DFT results

With PET-MAD-S 1.6 (machine-learned potential), we obtain for AlZn$_3$Sr$_2$ (Cm) a VRH shear modulus G of 20.49 GPa, an E$_{VRH}$ of 52.31 GPa, a ν$_{VRH}$ of 0.277, a longitudinal wave speed c$_L$ in a polycrystal of 3.780 km/s, an aggregate shear-wave velocity V$_S$ of 2.101 km/s and a θ$_D$ from the mean sound velocity of 242.4 K.
With DFT (PBEsol), we obtain for InSrF$_5$ (P$\bar{1}$) a VRH shear modulus G of 26.97 GPa, an E$_{VRH}$ of 68.38 GPa, a ν$_{VRH}$ of 0.268, a longitudinal wave speed c$_L$ in a polycrystal of 4.357 km/s and an aggregate shear-wave velocity V$_S$ of 2.454 km/s.
With PET-OMat-S (machine-learned potential), we obtain for Cs3Ag3P2 (R-3m) a VRH shear modulus G of 3.99 GPa, an E$_{VRH}$ of 11.12 GPa, an elastic stiffness coefficient c$_{11}$ of 23.70 GPa, an elastic stiffness coefficient c$_{12}$ of 9.67 GPa, an elastic stiffness coefficient c$_{13}$ of 15.28 GPa and an elastic stiffness coefficient c$_{33}$ of 38.12 GPa.
Calculations on AuHf (P4/nmm) with PET-OMAD-S (machine-learned potential) yield a VRH shear modulus G of 65.03 GPa, an E$_{VRH}$ of 169.5 GPa, an elastic stiffness coefficient c$_{11}$ of 195.2 GPa, an elastic stiffness coefficient c$_{12}$ of 133.3 GPa, an elastic stiffness coefficient c$_{13}$ of 107.0 GPa and an elastic stiffness coefficient c$_{33}$ of 207.2 GPa.
Calculations on Ga$_3$Al$_2$P$_2$Bi$_3$ (R3m) with PET-MAD-S 1.6 (machine-learned potential) yield a VRH shear modulus G of 29.29 GPa, an E$_{VRH}$ of 74.03 GPa, an elastic stiffness coefficient c$_{11}$ of 92.10 GPa, an elastic stiffness coefficient c$_{12}$ of 31.62 GPa, an elastic stiffness coefficient c$_{13}$ of 28.67 GPa and an elastic stiffness coefficient c$_{33}$ of 108.8 GPa.
Calculations on Cd7Se5Te2 (R3m) with DFT (PBEsol) yield a VRH shear modulus G of 14.66 GPa, an E$_{VRH}$ of 39.92 GPa, an elastic stiffness coefficient c$_{11}$ of 71.98 GPa, an elastic stiffness coefficient c$_{12}$ of 38.18 GPa, an elastic stiffness coefficient c$_{13}$ of 33.97 GPa and an elastic stiffness coefficient c$_{33}$ of 76.76 GPa.
With DFT (PBEsol), we obtain for Al$_3$InN$_2$P$_2$ (P3m1) a VRH shear modulus G of 47.93 GPa, an E$_{VRH}$ of 125.7 GPa, an elastic stiffness coefficient c$_{11}$ of 170.7 GPa, an elastic stiffness coefficient c$_{12}$ of 77.77 GPa, an elastic stiffness coefficient c$_{13}$ of 69.74 GPa and an elastic stiffness coefficient c$_{33}$ of 225.0 GPa.
Calculations on CoRu$_2$W (P4/mmm) with PET-OMat-S (machine-learned potential) yield a VRH shear modulus G of 150.4 GPa, an E$_{VRH}$ of 382.1 GPa, an elastic stiffness coefficient c$_{11}$ of 412.4 GPa, an elastic stiffness coefficient c$_{12}$ of 184.6 GPa, an elastic stiffness coefficient c$_{13}$ of 225.9 GPa and an elastic stiffness coefficient c$_{33}$ of 401.4 GPa.